First-principles data

When the carbon–vacancy complex (C_Si–V_Si) in 4H-carborundum (lowest-energy structure taken separately for each charge) is calculated with DFT (r2SCAN) (remark: the spin is unsure; not checked against measurements), the relaxation volume (charge -1, Fermi level at the valence band top) is -6.8 Å³, the relaxation volume (charge -1, Fermi level at the conduction band bottom) is -7.1 Å³, the slope of the formation energy with tensile biaxial strain in the (001) plane (charge -1, Fermi level at the valence band top) is 214 meV/%, the slope of the formation energy with tensile strain under uniaxial stress along [100] (charge -1, Fermi level at the valence band top, minimum over orientations) is 83 meV/% and the slope of the formation energy with tensile strain under uniaxial stress along [100] (charge -1, Fermi level at the valence band top, maximum over orientations) is 91 meV/%.
When the calcium–sulfur complex (Ca_Al–S_N) in wurtzite aluminium nitride in P6_3mc (lowest-energy structure taken separately for each charge) is calculated with DD-r2SCAN (remark: not checked against measurements), the relaxation volume (charge 0) is 23.9 Å³, the slope of the formation energy with tensile biaxial strain in the (001) plane (charge 0) is -601 meV/% and the slope of the formation energy with tensile strain under uniaxial stress along [100] (charge 0) is -214 meV/%.